HSE06 predicts that rhombohedral In$_2$SeTe [R3m] has a computed bandgap energy of 0.80 eV.